{"formula": "WSeS", "sg": "Imm2", "xc": "rev-vdW-DF2", "total energy minus that of the C2/m configuration in which 65% of pairs are unlike [meV/atom]": -0.091}